Computed values

Compound, Space group, Functional, Remark, Result
Al₃In₂GaP₄As₂, Cm, r2SCAN, -, hole mass (harmonic mean over directions) 0.264 m_e; energy of mixing from In5GaP4As2 and Al5GaP4As2 in the Cm structure 11.35 meV/atom
SnPb₂TeO₄Br₂, Amm2, HSE06, -, hole mass (harmonic mean over directions) 1.129 m_e
Sr₂SnI₆, C2/m, r2SCAN+D3(BJ), -, hole mass (harmonic mean over directions) 1.061 m_e
KBiSeTe, R3m, PBEsol, doubtful, hole mass (harmonic mean over directions) 1.568 m_e
ScGaAl8N10, Cm, BEEF-vdW, doubtful, hole mass (harmonic mean over directions) 2.970 m_e
Ag2HgSiSeTe3, Cm, r2SCAN, -, hole mass (harmonic mean over directions) 0.192 m_e
Zn₃CdSSe₂Te, Ima2, vdW-DF3-opt1, -, hole mass (harmonic mean over directions) 0.160 m_e
ordered Sr₀.₈Ca₀.₂O, I4/m, r2SCAN, -, hole mass (harmonic mean over directions) 0.906 m_e
Tl₄InBr₅, I4/m, SCAN+rVV10, -, hole mass (harmonic mean over directions) 0.553 m_e
HgZn2S3, Fdd2, r2SCAN, -, hole mass (harmonic mean over directions) 0.354 m_e
SrCa₂In₂As₄, C2/m, PBEsol, doubtful: the gap is so narrow that the bands may be inverted, hole mass (harmonic mean over directions) 0.201 m_e
SrPb₄Se₄S, Immm, r2SCAN, -, hole mass (harmonic mean over directions) 0.201 m_e; energy of mixing from SrPb4Se5 and SrPb4S5 in the Immm structure 2.069 meV/atom
Cd₂Si₂SbPAs₂, C2, GLLB-SC, -, hole mass (harmonic mean over directions) 0.161 m_e
Cs2IBr3F2, I4mm, mTASK, doubtful, hole mass (harmonic mean over directions) 2.526 m_e
CsPdO₆I, P312, mTASK, doubtful, hole mass (harmonic mean over directions) 4.033 m_e
Pb2CdSn2S5, R-3m, r2SCAN+rVV10+SOC, doubtful: the gap is so narrow that the bands may be inverted, hole mass (harmonic mean over directions) 0.139 m_e